Computed values

formula  symmetry  system  functional  remark  result
La$_{4}$MgRu  #216  Mn-for-Ru substitution (MnRu), substituted fraction x = 1/4  r2SCANh  doubtful: the moment doesn't fit the electron count, so bands are partly filled on this k-mesh  calculated gap between filled and empty levels 0.000 eV; net spin moment of the cell 2 μB; largest spin moment on one atom 4.194 μB
Mg2Cd3SSe4  Imm2  As substituting for Se (next to 1 Cd and 3 Mg), 1 in 12  HSE12  -  calculated gap between filled and empty levels 1.362 eV; net spin moment of the cell 1 μB; largest spin moment on one atom 0.446 μB
Sn5Se4  P21/c  neutral Se vacancy (site 1 of 2), 36-atom cell  HSE06  -  calculated gap between filled and empty levels 0.000 eV
trititanium aluminide  #194  neutral Al-on-Ti antisite defect (AlTi), periodic cell with 24 atoms  LDA  -  calculated gap between filled and empty levels 0.000 eV
γ-indium(II) selenide  -  Au-for-In substitution (AuIn) (site 2 of 2), 7.14% Au doping  LDA  -  calculated gap between filled and empty levels 0.000 eV
Al$_{4}$CuInO$_{8}$  #216  -  B3PW91  -  calculated gap between filled and empty levels 1.898 eV
CaTiF5  C2/c  Cl substituting for F (site 1 of 3), 1 in 20  HSE06  -  calculated gap between filled and empty levels 3.217 eV; net spin moment of the cell 4 μB; largest spin moment on one atom 0.760 μB
Al6C3N2  R-3m  -  r2SCAN0  -  calculated gap between filled and empty levels 1.309 eV
SbTe  #164  Ga-for-Sb substitution (GaSb) (site 2 of 3), 5.56% Ga doping  r2SCANh  doubtful  calculated gap between filled and empty levels 0.171 eV
magnesium monoxide  #72  neutral O vacancy (VO) (site 1 of 3), periodic cell with 48 atoms  B1WC  -  calculated gap between filled and empty levels 2.378 eV
ZnGa2O4  I41/amd  Pd substituting for Ga, 1 in 8  HSE06  -  calculated gap between filled and empty levels 1.511 eV; net spin moment of the cell 0.999 μB; largest spin moment on one atom 0.591 μB
AlCuSe$_{4}$Sn  #74  Ni-for-Cu substitution (NiCu), substituted fraction x = 1/4  r2SCANh  doubtful: the moment doesn't fit the electron count, so bands are partly filled on this k-mesh  calculated gap between filled and empty levels 0.000 eV; net spin moment of the cell 1.49 μB; largest spin moment on one atom 1.140 μB
F$_{5}$VZn  #15  neutral F vacancy ($\mathrm{Vac_{F}}$) (site 2 of 3), periodic cell with 28 atoms  HSE06  -  calculated gap between filled and empty levels 1.003 eV; net spin moment of the cell 9 μB; largest spin moment on one atom 2.681 μB
Sn2GeSi11  Cm  neutral Si vacancy (site 11 of 11), 42-atom cell  HSE06  doubtful: a hybrid seldom loses a moment, so this one has probably kept a false state from its start  calculated gap between filled and empty levels 0.000 eV; net spin moment of the cell 0.000 μB; largest spin moment on one atom 0.036 μB
rubidium lithium vanadium sulfide Rb2LiVS4  Fddd, No. 70  point defect Ti(V), 1 out of 4  DD-r2SCANH  -  calculated gap between filled and empty levels 0.000 eV
Ag$_{3}$F$_{7}$Ti  #160  Sb-for-Ti substitution (SbTi), substituted fraction x = 1/4  PBEsol  -  calculated gap between filled and empty levels 0.000 eV
α-germanium  -  Ru on a lattice site (RuGe), substituted fraction x = 1/54  PBEsol  -  calculated gap between filled and empty levels 0.000 eV
AlLa$_{5}$Se$_{8}$  #82  -  HSE06  -  calculated gap between filled and empty levels 0.875 eV
Ge$_{8}$Si$_{3}$Sn  #156  As-for-Ge substitution (AsGe) (site 1 of 8), substituted fraction x = 1/32  OFR2  -  calculated gap between filled and empty levels 0.000 eV
caesium hexachloroantimonate  #148  -  N12-SX  -  calculated gap between filled and empty levels 3.413 eV
CaMg$_{6}$O$_{8}$V  #123  -  HSE06  -  calculated gap between filled and empty levels 2.317 eV; largest spin moment on one atom 2.619 μB
double perovskite Ca$_{2}$FeO$_{6}$Sb  -  -  PBEsol  not the ground state  calculated gap between filled and empty levels 0.404 eV
S$_{6}$Se$_{4}$Sn$_{5}$  #156  neutral Sn vacancy (VSn) (site 2 of 5), periodic cell with 45 atoms  LDA  -  calculated gap between filled and empty levels 0.000 eV
NO$_{2}$TiY  #24  neutral Ti vacancy (VTi), periodic cell with 40 atoms  evGW@r2SCAN  -  calculated gap between filled and empty levels 1.929 eV